HSE06 gives a complex of a single vacancy and Cl in an interstitial position in diamond cubic Si [Fd-3m, No. 227] (in its lowest form at each charge) (remark: the spin is unsure; it may have changed its form) a defect level (+1/0) above E_v with -2% biaxial strain in the (001) plane, in the energetically preferred orientation of 0.678 eV.